Calculated properties

Q: What does r2SCAN give for NiCu<sub>2</sub> (No. 63)?
A: The density of electronic states at ε<sub>F</sub> is 0.38 per eV per atom.

Task: estimate the r2SCAN result for Mg2NbIr3 (Cmmm).
Answer: density of electronic states at ε<sub>F</sub> 0.19 per eV per atom

Q: What does r2SCAN+U give for Ba4Y2Cu5FeO14 (Cmmm)?
A: The density of electronic states at ε<sub>F</sub> is 0.17 per eV per atom.

Task: estimate the r2SCAN+U+rVV10 result for NaW<sub>2</sub>O<sub>2</sub>Br<sub>6</sub> (No. 44).
Answer: density of electronic states at ε<sub>F</sub> 0.098 per eV per atom

Task: estimate the r2SCAN result for TiNb<sub>3</sub>In<sub>2</sub>C<sub>2</sub> (No. 156).
Answer: density of electronic states at ε<sub>F</sub> 0.32 per eV per atom

Task: estimate the r2SCAN result for FeNi<sub>2</sub>Rh<sub>5</sub> (No. 139).
Answer: density of electronic states at ε<sub>F</sub> 0.95 per eV per atom

Q: What does r2SCAN+rVV10 give for La<sub>4</sub>SnSb<sub>2</sub>Te (No. 119)?
A: The density of electronic states at ε<sub>F</sub> is 0.16 per eV per atom.

Task: estimate the r2SCAN result for NiMn<sub>2</sub>N<sub>2</sub> (No. 12).
Answer: density of electronic states at ε<sub>F</sub> 0.50 per eV per atom

Q: What does r2SCAN give for MgRuSi (Pnma)?
A: The density of electronic states at ε<sub>F</sub> is 0.36 per eV per atom.

Q: What does r2SCAN give for SnNb<sub>2</sub>F<sub>11</sub> (No. 72)?
A: The density of electronic states at ε<sub>F</sub> is 0.10 per eV per atom.

Q: What does r2SCAN give for Ni<sub>5</sub>CuGa<sub>4</sub> (No. 123)?
A: The density of electronic states at ε<sub>F</sub> is 0.43 per eV per atom.

Q: What does r2SCAN+rVV10 give for Ag<sub>4</sub>Br<sub>2</sub>Cl<sub>5</sub> (No. 2)?
A: The density of electronic states at ε<sub>F</sub> is 0.45 per eV per atom.

Q: What does r2SCAN give for LuNiSi2 (Cmcm)?
A: The density of electronic states at ε<sub>F</sub> is 0.31 per eV per atom.

Q: What does r2SCAN give for Rh<sub>2</sub>IrPt<sub>6</sub> (No. 2)?
A: The density of electronic states at ε<sub>F</sub> is 1.38 per eV per atom.

Q: What does r2SCAN+U give for BiMn2PtO8 (Cmmm)?
A: The density of electronic states at ε<sub>F</sub> is 0.091 per eV per atom.

Task: estimate the r2SCAN result for Fe<sub>2</sub>HfSb (No. 225).
Answer: density of electronic states at ε<sub>F</sub> 0.29 per eV per atom